DFT results

| formula | case | functional | remark | result |
|---|---|---|---|---|
| LaP(100) [Fm3̄m]/SrZrO₃(010) [Pnma] interface | - | r2SCAN+rVV10 with HSE06 band edges | - | band offset VBM(LaP) − VBM(SrZrO₃) 4.17 eV; band offset CBM(LaP) − CBM(SrZrO₃) -1.06 eV |
| Y in place of Ti at the interface of Ti5Si3(10-11) on Si(001) | 1.69×10¹⁴ per cm² | HSE | an idealized interface; the same calculation in r2SCAN failed its lab check | electron Schottky barrier height 0.14 eV; Schottky barrier height to p-type material, φBp 1.01 eV |
| I4/mmm In(001) on F-43m AlP(110) | - | r2SCAN+rVV10 with HSE06 band edges | this method failed a lab check: a barrier's change between two metals on one substrate | n-type Schottky barrier height 0.82 eV; p-type Schottky barrier height 1.45 eV |
| AuBr(001) [P4₂/ncm] deposited on CdS(100) [F4̄3m] | - | r2SCAN+rVV10 | - | work of interfacial separation 0.33 J m-2; shortest interfacial contact distance 3.16 Å; interface dipole barrier -0.64 eV |